Relaxed structures from a DFT study of the etch step CHF3(g) → CHF2 (on 2 Zr) + F (on 1 Zr) (CHF3 breaking its C-F bond) on bare ZrN(100)

They can include metastable forms and reference structures, such as a clean host or a free molecule. Learned potentials proposed many of the starting structures, and made any amorphous part.

A slab (CF3HN52Zr52), relaxed in r2SCAN+rVV10 with the first 52 atoms held:
109
Lattice="11.6696 0 0 0 11.6696 0 0 0 25" pbc="T T F"
N 0 0 6
Zr 2.244 0.449 6
N 4.488 0.898 6
Zr 6.732 1.347 6
N 8.977 1.795 6
Zr 11.221 2.244 6
N 1.795 2.693 6
Zr 4.04 3.142 6
N 6.284 3.591 6
Zr 8.528 4.04 6
N 10.772 4.488 6
Zr 1.347 4.937 6
N 3.591 5.386 6
Zr 5.835 5.835 6
N 8.079 6.284 6
Zr 10.323 6.732 6
N 0.898 7.181 6
Zr 3.142 7.63 6
N 5.386 8.079 6
Zr 7.63 8.528 6
N 9.874 8.977 6
Zr 0.449 9.425 6
N 2.693 9.874 6
Zr 4.937 10.323 6
N 7.181 10.772 6
Zr 9.425 11.221 6
Zr 0 0 8.289
N 2.244 0.449 8.289
Zr 4.488 0.898 8.289
N 6.732 1.347 8.289
Zr 8.977 1.795 8.289
N 11.221 2.244 8.289
Zr 1.795 2.693 8.289
N 4.04 3.142 8.289
Zr 6.284 3.591 8.289
N 8.528 4.04 8.289
Zr 10.772 4.488 8.289
N 1.347 4.937 8.289
Zr 3.591 5.386 8.289
N 5.835 5.835 8.289
Zr 8.079 6.284 8.289
N 10.323 6.732 8.289
Zr 0.898 7.181 8.289
N 3.142 7.63 8.289
Zr 5.386 8.079 8.289
N 7.63 8.528 8.289
Zr 9.874 8.977 8.289
N 0.449 9.425 8.289
Zr 2.693 9.874 8.289
N 4.937 10.323 8.289
Zr 7.181 10.772 8.289
N 9.425 11.221 8.289
N -0.001 0.001 10.607
Zr 2.246 0.448 10.578
N 4.489 0.898 10.606
Zr 6.735 1.343 10.585
N 8.979 1.794 10.607
Zr 11.221 2.244 10.579
N 1.795 2.693 10.608
Zr 4.039 3.142 10.579
N 6.284 3.589 10.608
Zr 8.528 4.039 10.576
N 10.772 4.49 10.607
Zr 1.348 4.939 10.579
N 3.591 5.387 10.607
Zr 5.834 5.835 10.579
N 8.077 6.286 10.608
Zr 10.322 6.737 10.584
N 0.897 7.181 10.604
Zr 3.14 7.631 10.58
N 5.389 8.079 10.608
Zr 7.634 8.533 10.578
N 9.875 8.975 10.597
Zr 0.445 9.425 10.585
N 2.693 9.875 10.606
Zr 4.941 10.324 10.584
N 7.179 10.771 10.598
Zr 9.423 11.216 10.594
Zr 0.01 0.001 12.776
Zr 4.49 0.896 12.778
Zr 8.975 1.806 12.776
Zr 1.795 2.694 12.779
Zr 6.283 3.59 12.779
Zr 10.773 4.49 12.779
Zr 3.591 5.387 12.778
Zr 8.079 6.28 12.776
Zr 0.898 7.184 12.777
Zr 5.382 8.078 12.776
Zr 9.873 8.974 12.788
Zr 2.693 9.873 12.779
Zr 7.181 10.769 12.788
N 2.245 0.452 12.919
N 6.732 1.349 12.927
N 11.225 2.249 12.921
N 4.04 3.142 12.919
N 8.529 4.04 12.92
N 1.347 4.937 12.919
N 5.834 5.834 12.92
N 10.321 6.731 12.925
N 3.142 7.629 12.923
N 7.627 8.523 12.894
N 0.451 9.428 12.928
N 4.937 10.321 12.924
N 9.425 11.221 12.935
F 9.431 9.248 15.428
F 7.609 10.462 15.432
H 9.455 11.258 15.448
C 8.896 10.418 15.86
F 8.88 10.389 17.184

A slab (CF3HN52Zr52), relaxed in r2SCAN+rVV10 with the first 52 atoms held:
109
Lattice="11.6696 0 0 0 11.6696 0 0 0 25" pbc="T T F"
N 0 0 6
Zr 2.244 0.449 6
N 4.488 0.898 6
Zr 6.732 1.347 6
N 8.977 1.795 6
Zr 11.221 2.244 6
N 1.795 2.693 6
Zr 4.04 3.142 6
N 6.284 3.591 6
Zr 8.528 4.04 6
N 10.772 4.488 6
Zr 1.347 4.937 6
N 3.591 5.386 6
Zr 5.835 5.835 6
N 8.079 6.284 6
Zr 10.323 6.732 6
N 0.898 7.181 6
Zr 3.142 7.63 6
N 5.386 8.079 6
Zr 7.63 8.528 6
N 9.874 8.977 6
Zr 0.449 9.425 6
N 2.693 9.874 6
Zr 4.937 10.323 6
N 7.181 10.772 6
Zr 9.425 11.221 6
Zr 0 0 8.289
N 2.244 0.449 8.289
Zr 4.488 0.898 8.289
N 6.732 1.347 8.289
Zr 8.977 1.795 8.289
N 11.221 2.244 8.289
Zr 1.795 2.693 8.289
N 4.04 3.142 8.289
Zr 6.284 3.591 8.289
N 8.528 4.04 8.289
Zr 10.772 4.488 8.289
N 1.347 4.937 8.289
Zr 3.591 5.386 8.289
N 5.835 5.835 8.289
Zr 8.079 6.284 8.289
N 10.323 6.732 8.289
Zr 0.898 7.181 8.289
N 3.142 7.63 8.289
Zr 5.386 8.079 8.289
N 7.63 8.528 8.289
Zr 9.874 8.977 8.289
N 0.449 9.425 8.289
Zr 2.693 9.874 8.289
N 4.937 10.323 8.289
Zr 7.181 10.772 8.289
N 9.425 11.221 8.289
Zr 2.245 0.449 10.579
N 4.489 0.897 10.607
Zr 6.734 1.346 10.581
N 8.978 1.794 10.607
Zr 11.221 2.244 10.578
N 1.795 2.694 10.609
Zr 4.039 3.141 10.58
N 6.283 3.592 10.607
Zr 8.527 4.039 10.579
N 10.771 4.49 10.61
Zr 1.347 4.941 10.584
N 3.591 5.385 10.607
Zr 5.833 5.836 10.579
N 8.08 6.283 10.609
Zr 10.325 6.736 10.581
N 0.898 7.18 10.597
Zr 3.138 7.629 10.585
N 5.387 8.079 10.608
Zr 7.634 8.529 10.583
N 9.874 8.977 10.598
Zr 0.447 9.421 10.583
N 2.692 9.875 10.606
Zr 4.939 10.322 10.58
N 7.181 10.771 10.606
Zr 9.426 11.218 10.584
N 0.001 11.668 10.607
Zr -0.001 0.002 12.776
Zr 4.489 0.897 12.779
Zr 8.976 1.795 12.78
Zr 1.796 2.693 12.781
Zr 6.283 3.59 12.779
Zr 10.772 4.486 12.778
Zr 3.589 5.388 12.779
Zr 8.077 6.284 12.779
Zr 0.896 7.185 12.783
Zr 5.386 8.08 12.781
Zr 9.878 8.974 12.783
Zr 2.696 9.874 12.776
Zr 7.183 10.771 12.779
N 2.245 0.45 12.921
N 6.732 1.346 12.923
N 11.222 2.245 12.921
N 4.039 3.142 12.92
N 8.527 4.039 12.92
N 1.345 4.935 12.925
N 5.835 5.834 12.921
N 10.321 6.73 12.906
N 3.143 7.633 12.928
N 7.63 8.526 12.927
N 0.45 9.428 12.909
N 4.938 10.324 12.922
N 9.428 11.222 12.926
F 0.465 7.469 15.466
F 10.311 8.691 15.468
C 11.451 8.419 16.139
F 0.518 9.52 16.189
H 11.207 8.054 17.137

A slab (CF3HN52Zr52), relaxed in r2SCAN+rVV10 with the first 52 atoms held:
109
Lattice="11.6696 0 0 0 11.6696 0 0 0 25" pbc="T T F"
N 0 0 6
Zr 2.244 0.449 6
N 4.488 0.898 6
Zr 6.732 1.347 6
N 8.977 1.795 6
Zr 11.221 2.244 6
N 1.795 2.693 6
Zr 4.04 3.142 6
N 6.284 3.591 6
Zr 8.528 4.04 6
N 10.772 4.488 6
Zr 1.347 4.937 6
N 3.591 5.386 6
Zr 5.835 5.835 6
N 8.079 6.284 6
Zr 10.323 6.732 6
N 0.898 7.181 6
Zr 3.142 7.63 6
N 5.386 8.079 6
Zr 7.63 8.528 6
N 9.874 8.977 6
Zr 0.449 9.425 6
N 2.693 9.874 6
Zr 4.937 10.323 6
N 7.181 10.772 6
Zr 9.425 11.221 6
Zr 0 0 8.289
N 2.244 0.449 8.289
Zr 4.488 0.898 8.289
N 6.732 1.347 8.289
Zr 8.977 1.795 8.289
N 11.221 2.244 8.289
Zr 1.795 2.693 8.289
N 4.04 3.142 8.289
Zr 6.284 3.591 8.289
N 8.528 4.04 8.289
Zr 10.772 4.488 8.289
N 1.347 4.937 8.289
Zr 3.591 5.386 8.289
N 5.835 5.835 8.289
Zr 8.079 6.284 8.289
N 10.323 6.732 8.289
Zr 0.898 7.181 8.289
N 3.142 7.63 8.289
Zr 5.386 8.079 8.289
N 7.63 8.528 8.289
Zr 9.874 8.977 8.289
N 0.449 9.425 8.289
Zr 2.693 9.874 8.289
N 4.937 10.323 8.289
Zr 7.181 10.772 8.289
N 9.425 11.221 8.289
N 0 0.001 10.606
Zr 2.247 0.448 10.579
N 4.49 0.898 10.607
Zr 6.734 1.344 10.582
N 8.978 1.793 10.606
Zr 11.221 2.244 10.579
N 1.796 2.693 10.606
Zr 4.04 3.142 10.58
N 6.284 3.589 10.607
Zr 8.528 4.039 10.578
N 10.772 4.491 10.607
Zr 1.347 4.938 10.58
N 3.59 5.387 10.606
Zr 5.834 5.834 10.58
N 8.078 6.286 10.607
Zr 10.322 6.738 10.584
N 0.897 7.181 10.606
Zr 3.14 7.631 10.578
N 5.389 8.079 10.608
Zr 7.635 8.532 10.578
N 9.875 8.975 10.597
Zr 0.444 9.425 10.584
N 2.693 9.874 10.608
Zr 4.941 10.324 10.583
N 7.179 10.772 10.6
Zr 9.424 11.216 10.595
Zr 0.01 0.003 12.776
Zr 4.489 0.898 12.779
Zr 8.976 1.805 12.775
Zr 1.795 2.695 12.778
Zr 6.283 3.591 12.778
Zr 10.773 4.488 12.778
Zr 3.591 5.386 12.777
Zr 8.08 6.281 12.776
Zr 0.898 7.183 12.777
Zr 5.383 8.078 12.775
Zr 9.873 8.976 12.788
Zr 2.694 9.874 12.779
Zr 7.18 10.769 12.788
N 2.245 0.45 12.92
N 6.733 1.348 12.923
N 11.224 2.249 12.921
N 4.04 3.142 12.921
N 8.528 4.04 12.922
N 1.347 4.938 12.919
N 5.834 5.835 12.92
N 10.322 6.732 12.923
N 3.142 7.629 12.92
N 7.626 8.523 12.894
N 0.452 9.427 12.927
N 4.938 10.32 12.923
N 9.425 11.221 12.935
F 9.455 9.236 15.401
F 7.638 10.457 15.449
H 9.487 11.246 15.429
C 8.932 10.407 15.85
F 8.946 10.369 17.174
